At the PBE0@PBE level, InGa2AlS6 (space group R3) shows a theoretical band gap of 2.54 eV.
At the LDA level, Nb3C2I (space group P-3m1) shows a density of electronic states g(E) within roughly 0.4 eV on either side of the Fermi level of 0.480 states/eV per atom.
According to LDA, a sheet of NbSSe (space group P-3m1) (3 layers) has a density of electronic states g(E) within roughly 0.2 eV on either side of the Fermi level of 0.887 states/eV per atom.
At the LDA level, As substituting for Sn (site 2 of 4) in AgAuNi4Sn4 (space group Pm) (12.5% As) shows a length of lattice vector a of 5.280 Å, a lattice parameter b of 4.161 Å, a length of lattice vector c of 7.228 Å, an average bond length at the dopant site (6 nearest neighbors) of 2.372 Å and a volume change per atom of -1.616 %.